crystal, space group, theory, bulk elastic modulus [GPa]
Y₃Ru₂Ni intermetallic, P4/mmm, r2SCAN, 107
CoNi3Cu2, Pmn21, PBEsol, 207
Ca₃Mg₂Ag intermetallic, P4/mmm, PBEsol, 30
K₂LaBiSe₄ (potassium lanthanum bismuth selenide), P2/m, PBEsol, 35